* SrAl2Ge2 (No. 164): r²SCAN formation energy -0.49 eV/atom
* rocksalt MgSe (No. 225): HSE06+D3 formation energy -1.50 eV/atom [expt.: formation enthalpy -272 kJ/mol (NaCl type (B1), 298 K)]
* Li2HgSiSe4 (I-42m): HSE formation energy -0.84 eV/atom
* α-Gd2Mo3O12: r2SCAN+U formation energy -2.60 eV/atom